Calculated properties

## HfS₄Zr [C2/m, no. 12]
HSE06@PBE results
theoretical Eg: 1.7 eV

## Cr₂O₃ [R3̄c, no. 167]
LDA results
theoretical Eg: 1.0 eV
experiment: band gap = 3.5 eV (eskolaite)